HSE06 predicts that a Pt_Li center in LiSr₂SiO₄F (P2₁/m) (1 in 4) has a substitutional energy of 5.97 eV.
N12 predicts that an Ag_Zn center in stannite-type Cu₂ZnSiTe₄ (1 in 4) (remark: doubtful: it includes the strain energy of another functional's geometry) has a substitutional energy of 0.69 eV.
PBEsol gives Gd substituting for La in La2Cu2O5 (Pbam) (1 in 8) a substitutional energy of 0.21 eV.
MS-B86bl predicts that a Ni_Cr center in WCr₂ (Fd3̄m) (1 in 16) (remark: doubtful: it includes the strain energy of another functional's geometry) has a substitutional energy of -0.28 eV.